When cubic IrScYLi in F-43m, No. 216 (temperature: 1600) is calculated with PET-MAD, the average linear CTE (300–1600 K, MD with a universal MLIP) is 15.5 ppm/K and the α_max − α_min among the a, b and c axes (300 K to 1600 K, uMLIP-MD) is 0.0 ppm/K.
We ran r²SCAN+rVV10 on orthorhombic PbRbBr3 in Cmcm, No. 63 and found that its computed minimum direct energy gap is 3.21 eV.
We ran r²SCAN+D4 on LuI3 in R-3 and found that its D_calc is 5.52 g cm⁻³ and its formation energy with respect to competing phases is -344 meV atom⁻¹. When it is measured, the density is 5.68 g/cm³.
We ran PBE on guyanaite (CrO2H) in Pnnm, No. 58 and found that its ΔEf is -1.6 eV per atom. As measured, Cr2O3(H2O) (phase not stated) has a formation enthalpy of -360 kcal/mol (298 K).
We ran PBEsol on rock-salt ZrC in Fm-3m and found that its D_calc is 6.74 g cm⁻³ and its DOS at the Fermi level is 0.15 per eV per atom. As measured, it has a density of 6.7 g/cm³ (ceramic, bulk density).
When Cs2AgInBr6 in P4/mmm is calculated with HSEsol, the ΔEf is -1.3 eV per atom.
We ran r²SCAN+rVV10 on tetragonal CrBeCa2N4 in I-4, No. 82 and found that its cell volume per atom is 12 Å^3/atom.
We ran r²SCAN on Li3IrO4 in Cmmm and found that its D_calc is 6.40 g cm⁻³, its formation energy with respect to competing phases is 9 meV atom⁻¹ and its E_coh is 4.55 eV per atom.